{"compound": "cubic Mn2NbZr", "space_group": "Fm-3m", "system": "(110)-oriented surface, 4.4 Å film", "method": "MS-PBEl", "vacuum work function [eV]": 3.8}